Calculations on CsBrF (space group P4/mmm) with r2SCAN, from the optical spectrum yield a Drude plasma energy ħω_p of 3.42 eV.
Calculations on Ti2Mo2AlC3 (space group P63/mmc) with r2SCAN meta-GGA yield an atomic volume of 11.6 A^3/atom.